According to r²SCAN+rVV10, ordered Cs0.5Rb0.5Au in Fm-3m has a calculated E_g of 0.79 eV.
At the the RPA on formation and cohesion (on PBEsol's orbitals) level, TiAs in P6_3/mmc (remark: from hcp Ti and grey As) shows a RPA formation energy of -0.98 eV per atom.